DFT results

monoclinic HfO2 [P21/c], defect pair of O-site F and O-site F, charge -1, spin 1/2, on the O site with 3 Hf at a mean 2.08 Å and the O site with 3 Hf at a mean 2.08 Å, about C1 symmetry, nucleus: O with 4 Hf at 2.13 to 2.19 Å, 2.18 Å from the atom with the most spin by PBEsol on HSE06 geometries (remark: the sign means little, as η is near 1) → oxygen-17 quadrupole coupling constant (QCC) -1.11 MHz
alpha-quartz SiO2 [P3221], defect pair of O-site N and Cu at an interstitial site, charge -1, spin 1/2, about C1 symmetry, nucleus: O with 2 Si at 1.60 to 1.74 Å and 1 Cu at 2.36 Å, 2.36 Å from the atom with the most spin by r²SCAN on HSE06 geometries (remark: this charge is never the stable one) → oxygen-17 quadrupole coupling constant (QCC) -4.15 MHz, net unpaired spin inside the atomic Voronoi polyhedron 0.172 electrons